* Mn1 O6 Sc2 Zr1 in R3, No. 146, with the lattice vectors of Sc2MnTiO6: r²SCAN magnetization M 0.50 μB/atom
* Fe1 Ni3 in I4/mmm, No. 139, with the lattice vectors of FePd3: LDA magnetization M 1.21 μB/atom [measured: unstrained Fe0.25Ni0.75 (Pm-3m): saturation moment per atom = 1.22 μB (single crystal, 300 K, atomically ordered, volume magnetization)]
* Ge2 Ni2 U1 in I4/mmm, No. 139: PBEsol+SOC magnetization M 0.00 μB/atom
* Cu1 F6 Zr1 in P-3, No. 147: r²SCAN magnetization M 0.12 μB/atom
* Co5 Ti1 in F-43m, No. 216, (001)-plane biaxial strain: +2.25%: mBEEF (remark: doubtful) magnetization M 1.18 μB/atom
* La1 O6 V2 in C2/m, No. 12: PBEsol+U magnetization M 0.11 μB/atom
* Bi1 Eu1 Pd6 in Cmmm, No. 65: PBEsol magnetization M 0.82 μB/atom
* SrFe2Se6 in P-31m, at 1 GPa: PBEsol (remark: doubtful: the cells may differ in a second way, such as a distortion that only some of them made, so their differences needn't come from the stated change) magnetization M 0.34 μB/atom